Simulation summary

Q: What does DFT-r2SCAN give for Hf$_3$Ni$_2$Rh (Cmmm, #65)?
A: The bare intraband plasma frequency ħω_p is 4.38 eV, the lowest principal unscreened plasma frequency is 3.22 eV, the lowest plasmon excitation energy is 14.62 eV, the localised surface plasmon Q factor (−ε$_1$/ε$_2$) for 633 nm light is 0.07, the opaque-surface solar absorptance α$_{sol}$ is 42 % and the visible transmittance T$_{vis}$ at a film thickness of 10 nm is 35 %.

Task: estimate the DFT-r2SCAN result for Pd$_5$Bi$_2$Se$_2$ (C2/m, #12).
Answer: bare intraband plasma frequency ħω_p 3.44 eV, lowest principal unscreened plasma frequency 2.22 eV, lowest plasmon excitation energy 10.85 eV, localised surface plasmon Q factor (−ε$_1$/ε$_2$) for 633 nm light 0.19, opaque-surface solar absorptance α$_{sol}$ 41 % and visible transmittance T$_{vis}$ at a film thickness of 10 nm 26 %

Q: What does DFT-r2SCAN give for La$_2$ScPt$_3$Ga$_4$ (P-4m2, #115)?
A: The bare intraband plasma frequency ħω_p is 3.97 eV, the lowest principal unscreened plasma frequency is 2.05 eV, the lowest plasmon excitation energy is 13.71 eV, the localised surface plasmon Q factor (−ε$_1$/ε$_2$) for 633 nm light is 0.30, the opaque-surface solar absorptance α$_{sol}$ is 41 % and the visible transmittance T$_{vis}$ at a film thickness of 10 nm is 30 %.

Task: estimate the DFT-r2SCAN result for In5Sn6 (C2/m).
Answer: bare intraband plasma frequency ħω_p 5.50 eV, lowest principal unscreened plasma frequency 5.36 eV, lowest plasmon excitation energy 12.36 eV, localised surface plasmon Q factor (−ε$_1$/ε$_2$) for 633 nm light 1.1, opaque-surface solar absorptance α$_{sol}$ 19 % and visible transmittance T$_{vis}$ at a film thickness of 10 nm 12 %

Q: What does DFT-r2SCAN give for Sr$_2$AuGa$_3$Al$_4$ (P-4m2, #115)?
A: The bare intraband plasma frequency ħω_p is 4.45 eV, the lowest principal unscreened plasma frequency is 2.05 eV, the lowest plasmon excitation energy is 12.91 eV, the opaque-surface solar absorptance α$_{sol}$ is 41 %, the visible transmittance T$_{vis}$ at a film thickness of 10 nm is 17 % and the hyperbolic spectral bandwidth Δ(ħω) is 0.00 eV.

Q: What does DFT-r2SCAN give for Sr2PdAuIn4 (Amm2)?
A: The bare intraband plasma frequency ħω_p is 4.26 eV, the lowest principal unscreened plasma frequency is 3.88 eV, the lowest plasmon excitation energy is 10.91 eV, the localised surface plasmon Q factor (−ε$_1$/ε$_2$) for 633 nm light is 0.00, the opaque-surface solar absorptance α$_{sol}$ is 39 % and the visible transmittance T$_{vis}$ at a film thickness of 10 nm is 24 %.

Task: estimate the r²SCAN+rVV10 result for Ba$_4$AgTe$_3$ (Pmmm, #47).
Answer: bare intraband plasma frequency ħω_p 1.73 eV, lowest principal unscreened plasma frequency 1.44 eV, lowest plasmon excitation energy 0.92 eV, energy width of the transparent range above the plasmon 1.41 eV, opaque-surface solar absorptance α$_{sol}$ 78 % and visible transmittance T$_{vis}$ at a film thickness of 10 nm 76 %

Task: estimate the DFT-r2SCAN result for Yb$_4$Ni$_6$Al$_{23}$ (C2/m, #12).
Answer: bare intraband plasma frequency ħω_p 3.04 eV, lowest principal unscreened plasma frequency 1.82 eV, lowest plasmon excitation energy 15.93 eV, localised surface plasmon Q factor (−ε$_1$/ε$_2$) for 633 nm light 0.03, opaque-surface solar absorptance α$_{sol}$ 39 % and visible transmittance T$_{vis}$ at a film thickness of 10 nm 18 %

Q: What does DFT-r2SCAN give for NbPt$_6$In (P4/mmm, #123)?
A: The bare intraband plasma frequency ħω_p is 1.96 eV, the lowest principal unscreened plasma frequency is 1.85 eV, the lowest plasmon excitation energy is 23.87 eV, the opaque-surface solar absorptance α$_{sol}$ is 39 %, the visible transmittance T$_{vis}$ at a film thickness of 10 nm is 10 % and the hyperbolic spectral bandwidth Δ(ħω) is 0.00 eV.

Task: estimate the DFT-r2SCAN result for GdCo2B2 (I4/mmm).
Answer: bare intraband plasma frequency ħω_p 4.24 eV, lowest principal unscreened plasma frequency 3.74 eV, lowest plasmon excitation energy 14.41 eV, opaque-surface solar absorptance α$_{sol}$ 48 %, visible transmittance T$_{vis}$ at a film thickness of 10 nm 31 % and hyperbolic spectral bandwidth Δ(ħω) 0.00 eV

Task: estimate the DFT-r2SCAN result for Pt5GeSb (P4/mmm).
Answer: bare intraband plasma frequency ħω_p 3.49 eV, lowest principal unscreened plasma frequency 3.13 eV, lowest plasmon excitation energy 21.66 eV, opaque-surface solar absorptance α$_{sol}$ 41 %, visible transmittance T$_{vis}$ at a film thickness of 10 nm 13 % and hyperbolic spectral bandwidth Δ(ħω) 0.00 eV

Q: What does DFT-r2SCAN give for ScCu$_9$Sn$_2$ (R-3m, #166)?
A: The bare intraband plasma frequency ħω_p is 4.23 eV, the lowest principal unscreened plasma frequency is 4.15 eV, the lowest plasmon excitation energy is 13.58 eV, the localised surface plasmon Q factor (−ε$_1$/ε$_2$) for 633 nm light is 0.63, the opaque-surface solar absorptance α$_{sol}$ is 29 % and the visible transmittance T$_{vis}$ at a film thickness of 10 nm is 23 %.

Q: What does DFT-r2SCAN give for Sr$_2$Pt$_7$ZnP$_3$ (I-4m2, #119)?
A: The bare intraband plasma frequency ħω_p is 2.57 eV, the lowest principal unscreened plasma frequency is 1.21 eV, the lowest plasmon excitation energy is 14.78 eV, the localised surface plasmon Q factor (−ε$_1$/ε$_2$) for 633 nm light is 0.12, the opaque-surface solar absorptance α$_{sol}$ is 42 % and the visible transmittance T$_{vis}$ at a film thickness of 10 nm is 28 %.

Task: estimate the DFT-r2SCAN result for Mg$_2$TaAlB$_8$ (P6/mmm, #191).
Answer: bare intraband plasma frequency ħω_p 5.12 eV, lowest principal unscreened plasma frequency 3.11 eV, localised surface plasmon Q factor (−ε$_1$/ε$_2$) for 633 nm light 0.11, opaque-surface solar absorptance α$_{sol}$ 46 %, visible transmittance T$_{vis}$ at a film thickness of 10 nm 36 % and hyperbolic spectral bandwidth Δ(ħω) 0.00 eV

Task: estimate the DFT-r2SCAN result for Ca$_2$RuAgN (P4/mmm, #123).
Answer: bare intraband plasma frequency ħω_p 4.77 eV, lowest principal unscreened plasma frequency 2.78 eV, lowest plasmon excitation energy 8.09 eV, localised surface plasmon Q factor (−ε$_1$/ε$_2$) for 633 nm light 0.45, opaque-surface solar absorptance α$_{sol}$ 36 % and visible transmittance T$_{vis}$ at a film thickness of 10 nm 38 %

Task: estimate the DFT-r2SCAN result for Sc$_4$PtGa$_3$ (Pmm2, #25).
Answer: bare intraband plasma frequency ħω_p 3.10 eV, lowest principal unscreened plasma frequency 1.64 eV, lowest plasmon excitation energy 13.94 eV, localised surface plasmon Q factor (−ε$_1$/ε$_2$) for 633 nm light 0.30, opaque-surface solar absorptance α$_{sol}$ 43 % and visible transmittance T$_{vis}$ at a film thickness of 10 nm 34 %

Q: What does r²SCAN+rVV10 give for La$_8$P$_3$OTe$_4$ (R-3m, #166)?
A: The bare intraband plasma frequency ħω_p is 2.43 eV, the lowest principal unscreened plasma frequency is 1.60 eV, the lowest plasmon excitation energy is 1.62 eV, the energy width of the transparent range above the plasmon is 0.00 eV, the opaque-surface solar absorptance α$_{sol}$ is 63 % and the visible transmittance T$_{vis}$ at a film thickness of 10 nm is 65 %.

Q: What does DFT-r2SCAN give for ScGa$_2$Al (P4/mmm, #123)?
A: The bare intraband plasma frequency ħω_p is 6.44 eV, the lowest plasmon excitation energy is 14.95 eV, the opaque-surface solar absorptance α$_{sol}$ is 36 %, the visible transmittance T$_{vis}$ at a film thickness of 10 nm is 9 %, the hyperbolic spectral bandwidth Δ(ħω) is 0.00 eV and the mean interband ε″ (800–2500 nm) is 15.

Task: estimate the DFT-r2SCAN result for SrRh$_2$SiAs (I4mm, #107).
Answer: bare intraband plasma frequency ħω_p 3.43 eV, lowest principal unscreened plasma frequency 3.31 eV, lowest plasmon excitation energy 15.94 eV, opaque-surface solar absorptance α$_{sol}$ 49 %, visible transmittance T$_{vis}$ at a film thickness of 10 nm 31 % and hyperbolic spectral bandwidth Δ(ħω) 0.00 eV

Q: What does DFT-r2SCAN give for Ti2VNi (P4/mmm)?
A: The bare intraband plasma frequency ħω_p is 2.99 eV, the lowest principal unscreened plasma frequency is 2.76 eV, the lowest plasmon excitation energy is 15.61 eV, the localised surface plasmon Q factor (−ε$_1$/ε$_2$) for 633 nm light is 0.19, the opaque-surface solar absorptance α$_{sol}$ is 40 % and the visible transmittance T$_{vis}$ at a film thickness of 10 nm is 27 %.

Task: estimate the DFT-r2SCAN result for BaRh$_4$Sn$_6$ (I-42m, #121).
Answer: bare intraband plasma frequency ħω_p 2.74 eV, lowest principal unscreened plasma frequency 1.74 eV, lowest plasmon excitation energy 13.38 eV, opaque-surface solar absorptance α$_{sol}$ 50 %, visible transmittance T$_{vis}$ at a film thickness of 10 nm 18 % and hyperbolic spectral bandwidth Δ(ħω) 0.00 eV

Q: What does DFT-r2SCAN give for LiCu$_2$P$_2$ (I4/mmm, #139)?
A: The bare intraband plasma frequency ħω_p is 4.90 eV, the lowest principal unscreened plasma frequency is 4.84 eV, the lowest plasmon excitation energy is 18.43 eV, the opaque-surface solar absorptance α$_{sol}$ is 55 %, the visible transmittance T$_{vis}$ at a film thickness of 10 nm is 51 % and the hyperbolic spectral bandwidth Δ(ħω) is 0.00 eV.

Task: estimate the DFT-r2SCAN result for La$_3$Ga$_2$Al$_9$ (Immm, #71).
Answer: bare intraband plasma frequency ħω_p 3.99 eV, lowest principal unscreened plasma frequency 3.75 eV, lowest plasmon excitation energy 13.62 eV, localised surface plasmon Q factor (−ε$_1$/ε$_2$) for 633 nm light 0.24, opaque-surface solar absorptance α$_{sol}$ 33 % and visible transmittance T$_{vis}$ at a film thickness of 10 nm 16 %

Task: estimate the DFT-r2SCAN result for MgPd$_5$P (P4/mmm, #123).
Answer: bare intraband plasma frequency ħω_p 4.21 eV, lowest principal unscreened plasma frequency 3.94 eV, lowest plasmon excitation energy 17.25 eV, localised surface plasmon Q factor (−ε$_1$/ε$_2$) for 633 nm light 0.18, opaque-surface solar absorptance α$_{sol}$ 40 % and visible transmittance T$_{vis}$ at a film thickness of 10 nm 20 %